Formula & Symmetry & Case & Method & Remark & Bulk modulus [GPa] \\
\hline
Mg4InGaNb2N8 & Pm & - & PBEsol & - & 136 \\
AgLuO & P4/nmm & - & PBEsol & - & 82 \\
Bi$_{2}$RaO$_{6}$ & P$\bar{3}$1m & - & PBEsol & - & 73 \\
PtRhRuMo & Pmmm & - & PBEsol & - & 314 \\
In$_{3}$Zn$_{2}$ & P$\bar{3}$m1 & - & MACE-MPA-0 (machine-learned potential) & doubtful: it relaxed to a cell whose proportions differ from the given one's by over 8% & 36 \\
Ag$_{3}$AuNi$_{2}$ & P4/mmm & - & HSE06 & doubtful & 89 \\
Fr2PbCl4 & I4/mmm & - & HISS & - & 18 \\
PdKCsCl$_{4}$ & Pmmm & - & BEEF-vdW & - & 11 \\
Zr$_{3}$Sc & P$\bar{6}$m2 & - & PET-OMat-S (machine-learned potential) & - & 79 \\
Ir4NiPd3Si4 & I-42m & - & r2SCAN & - & 202 \\
Al$_{2}$PdCuZr$_{2}$ & C2/m & - & EAM (force field) & - & 125 \\
YLaH$_{4}$ & P4/mmm & 1:1 superlattice & SevenNet-l3i5 (machine-learned potential) & - & 72 \\
Zr4NiPd & I422 & - & MACE-MPA-0 (machine-learned potential) & - & 116 \\
MgTiAuPd & F-43m & - & rVV10 & - & 120 \\
RhScS & F$\bar{4}$3m & - & LDA & - & 145 \\
Zn$_{2}$MgBa & Amm2 & - & PBEsol & - & 27 \\
Y2ZnGeN4 & I-4 & - & PET-OMAD-S (machine-learned potential) & - & 136 \\
ZnAuZrSc & P4mm & - & PBEsol & - & 113 \\
NbNiP$_{2}$ & P6$_{3}$/mmc & - & PBEsol & - & 198 \\
MgAg$_{2}$Sr$_{2}$O$_{2}$Se$_{2}$ & I4/mmm & - & MACE-MPA-0+D3(BJ) (machine-learned potential) & - & 70 \\
V$_{3}$NbCo$_{4}$ & I4/mmm & - & PBEsol & - & 239 \\
Hf4RhCu & P4/mmm & - & PET-MAD-S 1.6 (machine-learned potential) & - & 121 \\
GaPt$_{2}$Mg & P4/mmm & - & PBEsol & - & 172 \\
Pd4AuSn & C2 & - & PET-OMat-S (machine-learned potential) & - & 143 \\